DFT results

HfZrO4 (Cmmm), Rh on Hf's site, in the growth that favours it most, with chemical potentials relative to the elements of -0.32 eV for Rh and -8.85 eV for Hf | r2SCAN with HSE06 band edges (remark: the host itself is unstable; the chemical potentials are unsure; not checked against measurements) | ΔE<sub>f</sub>(q = +2) with the Fermi energy at the VBM -0.80 eV | ΔE<sub>f</sub>(q = +1) with the Fermi energy at the VBM -0.19 eV | ΔE<sub>f</sub>(q = 0) with the Fermi energy at the VBM 1.08 eV | ΔE<sub>f</sub>(q = -1) with the Fermi energy at the VBM 2.97 eV | ΔE<sub>f</sub>(q = -2) with the Fermi energy at the VBM 6.86 eV | ΔE<sub>f</sub>(q = -3) with the Fermi energy at the VBM 11.09 eV
GaAl3P4 (P-43m), interstitial As, an ordered alloy, in the growth that favours it most, with chemical potentials relative to the elements of 0 eV for As | r2SCAN with HSE06 band edges (remark: a lower state may be missing; an unsure finite-size correction; not checked against measurements) | ΔE<sub>f</sub>(q = +3) with the Fermi energy at the VBM 2.40 eV